Computed values

With HSE06 on r²SCAN geometries, we obtain for an O atom (bonded to 1 In and 2 Ga; 2.84 Å from the defect) at an O vacancy holding one H (charge -1; as H on metal; the missing O was bonded to 2 Ga and 1 Zn; nearest metals Ga at 1.7 Å, Ga at 1.8 Å, Zn at 3.1 Å, Zn at 3.3 Å and In at 3.4 Å) in low-density non-crystalline InGaZnO4 (mass density 5.24 g/cm³) (remark: such values missed their lab check; a learned potential made the glass; metals trap two of the electrons, and in HSE06 such forms are almost never as stable as charge +1) a ¹⁷O quadrupole coupling constant (C_Q) of 4.59 MHz.